| Formula | Symmetry | Case | Method | Remark | Result | experiment |
|---|---|---|---|---|---|---|
| (001)-oriented C2 Fe1 Y2 surface | C2/m | d_slab = 22.5 Å | HSE12s | - | total magnetic moment per atom 0.4 μ_B/atom | - |
| ScRhCuAl | F-43m | (110) surface, 13.1 Å film | HISS | - | calculated band gap 0.0 eV | - |
| (110)-oriented Au1 S4 V2 surface | Imm2 | d_slab = 15.3 Å | DFT (PBEsol) | - | E_vac − E_F 4.8 eV | - |
| wurtzite-stannite CZGeS | Pmn2₁ | - | hybrid DFT (HSE06) | - | calculated band gap 1.9 eV | band gap 2.14 eV (wurtz-stannite, indirect, E parallel to b, extrapolated to 0 K, polarised optical absorption) |
| Cr1 Mo2 N4 V1 | P6̄m2 | Nb substituting for Mo, sublattice concentration 1/8 | r2SCAN+rVV10 | - | ΔE_sub -1.2 eV | - |
| Ag1 F4 Rh1 | P2₁/c | Pd substituting for Rh, sublattice concentration 1/4 | DFT (r2SCAN) | - | lattice parameter a 5.947 angstrom; lattice constant b 5.064 angstrom; lattice constant c 5.272 angstrom; average bond length at the dopant site (6 nearest neighbors) 2.073 angstrom; atomic volume change ΔΩ/Ω_0 0.401 % | - |
| Mg1 Ni3 | P4̄m2 | Pd substituting for Ni (12-fold site), doped with 5.56% palladium | DFT (PBEsol) | - | density of states within about 0.4 eV of the Fermi energy 1.155 states/eV per atom | - |
| Ga8 Ru1 U2 | P4/mmm | - | DFT (PBEsol) | not the ground state | density of states within about 0.4 eV of the Fermi energy 1.178 states/eV per atom; spin polarization near E_F 35.64 %; largest single-site spin moment (m_max) 1.488 Bohr magnetons | - |